| Crystal | Symmetry | Case | Theory | Lowest zone-centre optic mode frequency (negative when imaginary) [cm⁻¹] |
|---|---|---|---|---|
| PrOF | P4/nmm | - | MACE-MPA-0 (machine-learned potential) | 88.72 |
| Ti-Ta-Al compound TiTa₂Al₄ | I4/mmm | - | EAM (force field) | 59.47 |
| ilmenite-type CaPbO₃ | - | - | HSE06 | 104.6 |
| TaWGeSi₃ | P4mm | +0.8% biaxial strain in the (100) plane | PET-MAD-S 1.6 (machine-learned potential) | 128.7 |